With HSE03, we obtain for monoclinic Ga₂AlAs₃ (space group C2, No. 5) a theoretical band gap of 1.58 eV.